Calculated properties

crystal & space group & case & functional & remark & result \\
\hline
wurtzite GaN & - & iron-silicon pair (FeGa–SiGa), in its lowest form at each charge & HSE06 & not checked against measurements & defect relaxation volume in charge state +1 at EF = E_VBM -4.1 Å^3; relaxation volume of the defect with charge +1, electron chemical potential at the CBM 2.0 Å^3; sensitivity of the defect formation energy to biaxial tensile strain in the (001) plane, charge state +1, electron chemical potential at the VBM 44 meV/%; dE_f/dε for uniaxial stress ∥ [100] (ε > 0 in tension, q = +1, EF = E_VBM, min. over orientations) 7 meV/%; upper limit over orientations of the formation energy vs. tensile strain slope, uniaxial stress along [100], charge +1, Fermi energy at the valence band edge 19 meV/% \\
monoclinic HfO₂ & - & calcium-copper pair (Ca_{Hf}–Cuᵢ), in its lowest form at each charge & r2SCAN & not checked against measurements & defect relaxation volume in charge state -1 at EF = E_VBM 14.3 Å^3; relaxation volume of the defect with charge -1, electron chemical potential at the CBM 13.4 Å^3; sensitivity of the defect formation energy to biaxial tensile strain in the (001) plane, charge state -1, electron chemical potential at the VBM -259 meV/%; formation energy strain slope, uniaxial tension ∥ [100], q = -1, EF − E_VBM = 0 -119 meV/% \\
monoclinic ZrO2 & P21/c & N on O's site next to Ta on Zr's site, in its lowest form at each charge & r2SCAN & not checked against measurements & Ω_rel at q = 0 -2.5 Å^3; slope of the defect formation energy versus biaxial strain in the (001) plane (tensile positive) for charge state 0 71 meV/%; strain derivative of the defect formation energy under uniaxial tension along [100], charge state 0 12 meV/% \\
wurtzite AlN & P6₃mc, no. 186 & calcium-hydrogen pair (Ca_{Al}–Hᵢ), in its lowest form at each charge & r2SCAN & the pair may not be bound; not checked against measurements & defect relaxation volume in charge state -2 at EF = E_VBM 16.4 Å^3; relaxation volume of the defect with charge -2, electron chemical potential at the CBM 2.9 Å^3; sensitivity of the defect formation energy to biaxial tensile strain in the (001) plane, charge state -2, electron chemical potential at the VBM -552 meV/%; dE_f/dε for uniaxial stress ∥ [100] (ε > 0 in tension, q = -2, EF = E_VBM, min. over orientations) -208 meV/%; upper limit over orientations of the formation energy vs. tensile strain slope, uniaxial stress along [100], charge -2, Fermi energy at the valence band edge -191 meV/% \\
4H-SiC & - & carbon-carbon pair (Cᵢ–Cᵢ), in its lowest form at each charge & HSE06 & not checked against measurements & defect relaxation volume in charge state +1 at EF = E_VBM 20.1 Å^3; relaxation volume of the defect with charge +1, electron chemical potential at the CBM 20.5 Å^3; sensitivity of the defect formation energy to biaxial tensile strain in the (001) plane, charge state +1, electron chemical potential at the VBM -771 meV/%; dE_f/dε for uniaxial stress ∥ [100] (ε > 0 in tension, q = +1, EF = E_VBM, min. over orientations) -427 meV/%; upper limit over orientations of the formation energy vs. tensile strain slope, uniaxial stress along [100], charge +1, Fermi energy at the valence band edge -61 meV/% \\
theta-Al₂O₃ & C2/m, no. 12 & scandium-vacancy pair (ScAl–VAl), in the lowest form on its migration path & HSE06 & a rival form or path lies close; not checked against measurements & defect relaxation volume in charge state -3 at EF = E_VBM 6.3 Å^3; relaxation volume of the defect with charge -3, electron chemical potential at the CBM -15.6 Å^3 \\